Simulation summary

Tantalum diffusion by exchange with a vacancy in Al2Pt [No. 225] (on Al's site, paired with a vacancy of Al) was studied in RPBE on r²SCAN geometries (remark: not checked against measurements), where its binding energy of the solute–vacancy pair (positive values mean binding) equals 0.11 eV.